1. SnZnO2 (P4mm, #99): PBE+D3 hole effective mass (harmonic mean over directions) 0.993 mₑ